Calculations on Si–O bond cleavage by H2O in the tin silicate cluster SiF3-OSn(OH)3 in aqueous solution (microsolvated by 3 additional waters, in pure water, associative channel) with ωB97M-V/SMD//B3LYP-D4 (remark: this method missed its lab check; includes the metal's uptake of water; the metal may hold too few waters; forms with a further bridge, which can be much lower, were left out) yield an electronic energy of the third intermediate relative to the separated reactants (adduct) of -107.8 kJ/mol and an electronic energy of the product complex relative to the separated reactants of -111.2 kJ/mol.
With ωB97M-V/SMD//B3LYP-D4, we obtain for the SiON wet-etch step in which H3PO4 and H3O⁺ jointly cleave the Si-O bond of the model cluster Si(NH2)2(OH)-OSiH3 in water (1 M pre-complexed etchant, +3 explicit H2O, associative route) (remark: this method missed its lab check) an electronic energy of the third intermediate relative to the separated reactants (adduct) of -112.0 kJ/mol, an electronic energy of the fourth transition state relative to the separated reactants (H transfer) of -110.0 kJ/mol, an electronic energy of the fourth intermediate relative to the separated reactants (adduct) of -172.3 kJ/mol, an electronic energy of the fifth transition state relative to the separated reactants (Si-O forms) of -147.3 kJ/mol, an electronic energy of the fifth intermediate relative to the separated reactants (adduct) of -175.5 kJ/mol and an electronic energy of the sixth transition state relative to the separated reactants (H transfer) of -161.5 kJ/mol.